pristine Cu(111), ordered monolayer of the thiol C11H25NS (R-SH → RS* + ½ H2, R = 11-aminoundecyl), 4.55 molecules per nm², 1 per cell by r²SCAN+rVV10 on rev-vdW-DF2 geometries (remark: not checked against measurements) → work function of the uncoated surface 4.94 eV